We ran hybrid DFT (HSE06) on LiBr3·2H2O in P1 and found that its computed band-gap energy is 3.13 eV.

When NaCdF3 in R-3 is calculated with DFT (r2SCAN), the average volume per atom is 14.3 Å³ per atom.

When RbTiO₃H in Pm is calculated with DFT (r2SCAN), the total magnetic moment per atom is 0.00 μB/atom.

We ran r²SCAN+rVV10 on Sn₆SiF₁₆ in C2/c and found that its total magnetic moment per atom is 0.00 μB/atom.

When RhSc₆Te₂ in P6̄2m is calculated with DFT (r2SCAN), the largest local moment is 0.10 Bohr magnetons, the volume magnetization μ_0M is 0.06 T, the absolute DOS spin polarization at E_F is 14 % and the energetic preference for ferromagnetism over the lowest-lying alternative ordering is 2 meV per magnetic atom.

Experiment gives CuZn (Pm-3m) a bulk modulus of 116.2 GPa (298 K, adiabatic). When CuZn in Pnma is calculated with PBEsol, Reuss's bound at 300 K, the PBEsol Reuss bulk modulus K_R at room temperature is 125 GPa.

We ran DFT (r2SCAN) on monoclinic sodium hexafluoroscandate and found that its computed minimum direct band gap is 7.96 eV.

We ran rev-vdW-DF2 on NbHS₂ in R3m and found that its average volume per atom is 15.0 Å³ per atom.